Calculated properties

crystal  functional  energy from the start [eV]
Si: silicon with 2 B and 1 N added, and 2 Si removed, in charge state −1, structure 9cc1af  Ours   (PBEsol)  -2.00